DFT results

| compound | space group | system | method | remark | result |
|---|---|---|---|---|---|
| Al,Si-codoped polar orthorhombic (Pca2_1) ZrO<sub>2</sub> with Al on 6.25% and Si on 3.12% of the cation sites and compensating vacancies on 1.56% of the O sites | - | cell relaxed to zero stress, single Zr<sub>29</sub>Al<sub>2</sub>SiO<sub>63</sub> SQS, lowest-energy polarization inversion path found with no imposed uniformity, 32 f.u. | r2SCAN+rVV10 | the polar phase is strongly distorted | transition-state cell volume normalized per cation site 33.15 Å³; calculated energy gap (at the transition state) 4.24 eV |
| hafnon (hafnium silicate) | - | substitutional manganese impurity at the hafnium site (Mn<sub>Hf</sub>), charge 0, spin 3/2, about C2v symmetry, nucleus: Si with 4 O at 1.60 to 1.64 Å, 2.66 Å from the atom with the most spin | HSE06 | - | spin-up minus spin-down electron count in the atom's Voronoi cell 0.004 electrons; l = 0 projected spin population in the atom's PAW sphere 0.002 electrons; p contribution to the site's PAW-sphere spin magnetisation 0.002 electrons; d-orbital spin population in the atom's PAW sphere 0.001 electrons |
| germanium | Fd-3m | interstitial copper atom at a 90° Shockley partial dislocation, Burgers vector 1/6⟨112⟩, line along ⟨110⟩, glide plane (111), core structure: glide set, with the single-period reconstruction, one defect per 16.1 Å of line | r2SCAN | - | nearest-neighbour distance of Cu in the bulk, charge state +1 2.45 Å; q_Löwdin(Cu), bulk, defect charge +1 0.83 e |
| Ge/Al(110) (single adatom) | - | - | transition-state theory on PBEsol with r2SCAN+rVV10's prefactor | the same calculation in r2SCAN+rVV10 missed its lab check on barriers | rate constant k<sub>hop</sub>(25 °C) per path, second easiest direction 0.0011 s⁻¹; rate constant k<sub>hop</sub>(100 °C) per path, second easiest direction 1.2 s⁻¹; rate constant k<sub>hop</sub>(250 °C) per path, second easiest direction 3700 s⁻¹; rate constant k<sub>hop</sub>(400 °C) per path, second easiest direction 320000 s⁻¹ |